Computed values

crystal & symmetry & system & theory & result \\
\hline
Lu$_2$NiAg & Fm$\bar{3}$m & - & r2SCAN & net spin moment 0.00 μB/atom \\
Cu$_2$Al$_2$Te$_3$S & C2 & - & r2SCAN+rVV10 & formation enthalpy -0.51 eV/atom \\
Li$_4$ZnSi & P$\bar{3}$m1 & - & r2SCAN & net spin moment 0.00 μB/atom \\
CaGe & Cmcm & (010) face & r2SCAN+rVV10 & work function 2.09 eV \\